Formula, Symmetry, Case, Functional, Result
ZrMoS4, "Pmma, orthorhombic", "S_Mo (q = 0) defect, simulation box of 24 atoms", PBE+D3(BJ), mean density of states in a window of roughly ±0.4 eV centred on EF 0.481 states/eV per atom
yttrium hexaboride, "Pm-3m, cubic", "C_B defect, 4.17% C substitution", revTPSS, mean density of states in a window of roughly ±0.4 eV centred on EF 0.127 states/eV per atom
Hf2TaC3, Immm, "neutral C vacancy (site 1 of 2), 30-atom cell", PBEsol, mean density of states in a window of roughly ±0.4 eV centred on EF 0.222 states/eV per atom
ZrGa3, "I4/mmm, tetragonal", "Al_Ga defect (site 2 of 2), 16.7% Al substitution", r²SCAN, mean density of states in a window of roughly ±0.4 eV centred on EF 0.285 states/eV per atom
LaAuGe, P63mc, -, PBEsol, mean density of states in a window of roughly ±0.4 eV centred on EF 0.279 states/eV per atom
hexagonal Ta5Si3, P63/mcm, "Mo substituting for Ta (8-fold site), 1 in 20", PBEsol, mean density of states in a window of roughly ±0.4 eV centred on EF 0.616 states/eV per atom
Ti8Si7Ge, P2/m, "neutral Ti vacancy (next to 8 Si and 4 Ti), 32-atom cell", PBEsol, mean density of states in a window of roughly ±0.4 eV centred on EF 0.673 states/eV per atom
titanium, "Fm-3m, cubic", -, revPBE, mean density of states in a window of roughly ±0.4 eV centred on EF 1.695 states/eV per atom
δ-Al3Ni2, -, "V_Al (q = 0) defect (6-fold site), simulation box of 30 atoms", PBE, mean density of states in a window of roughly ±0.4 eV centred on EF 0.352 states/eV per atom
Co2Pd, "P-3m1, trigonal", "Fe_Co defect, 1 of 18 replaced", LDA, mean density of states in a window of roughly ±0.4 eV centred on EF 1.083 states/eV per atom; spin polarization P close to the Fermi level -41.45 %; net spin magnetic moment per cell 32.75 μB; max. atomic spin moment ms 2.540 μB
SrCu2O3, "Cmmm, orthorhombic", "N_O defect (3-fold site), 5.56% N substitution", PBEsol, mean density of states in a window of roughly ±0.4 eV centred on EF 0.357 states/eV per atom
ordered PtGe0.25Si0.75, "Pm, monoclinic", "Cu_Si defect (site 3 of 3), 1 of 12 replaced", r²SCAN, mean density of states in a window of roughly ±0.4 eV centred on EF 0.225 states/eV per atom